{"formula": "diamond cubic Si", "sg": "Fd-3m", "case": "As on Si's site next to Zn on Si's site, charge +1, spin 1, about C3v symmetry, nucleus: Si with 4 Si at 2.35 to 2.37 Å, 3.86 Å from the atom with the most spin, mean of 6 alike", "xc": "r2SCAN on HSE06 geometries", "remark": "the ground state is unsure; probably depends on the cell's size", "Voronoi spin population of the atom [electrons]": 0.033}
{"formula": "4H-SiC", "sg": "P6₃mc", "case": "N-on-C substitution next to a Si vacancy, 4H polytype, charge -2, spin 1/2, on the hexagonal site of C and the quasi-cubic site of Si, about C1 symmetry, nucleus: Si with 4 C at 1.83 to 1.90 Å, 1.83 Å from the atom with the most spin, the lower in isotropic coupling's size of 2 such", "xc": "PBEsol on HSE06 geometries", "Voronoi spin population of the atom [electrons]": 0.012}
{"formula": "α-quartz SiO₂", "sg": "P3₂21", "case": "C-on-Si substitution, charge -1, spin 1/2, about C1 symmetry, nucleus: Si with 4 O at 1.61 to 1.63 Å, 2.63 Å from the atom with the most spin", "xc": "HSE06", "remark": "this charge is never the stable one", "Voronoi spin population of the atom [electrons]": 0.005, "spin-up minus spin-down s occupation in the atom's PAW sphere [electrons]": 0.002, "local p-channel spin population (PAW-sphere projection) [electrons]": 0.003, "integrated d spin density inside the atomic PAW sphere [electrons]": 0.001}
{"formula": "monoclinic HfO₂", "sg": "P2₁/c", "case": "Mo-on-Hf substitution, charge +1, spin 1/2, about C1 symmetry, nucleus: Hf with 7 O at 2.04 to 2.28 Å, 3.4 Å from the atom with the most spin", "xc": "DD-PBE0 on HSE06 geometries", "Voronoi spin population of the atom [electrons]": 0.004}